{"compound": "InAlN₂(112̄0) surface", "space_group": "P3m1, #156", "system": "8.3 Å thick film", "method": "PBE0@PBE", "ionization potential [eV]": 6.50}
{"compound": "HfV3Si4Ge4", "space_group": "C222", "method": "DFT-PBEsol", "mean Hf–neighbor distance (10 nearest neighbors) [Å]": 2.726}